Crystal	Space group	Functional	Remark	Mixing energy relative to Cu2Bi2HfO4Se2 and Cu2Bi2HfO4S2 in the I4/mmm structure [meV/atom]
orthorhombic Cu4Bi4Hf2O8Se3S	Amm2	HSE06 hybrid DFT	doubtful: it includes the strain energy of another functional's geometry	1.247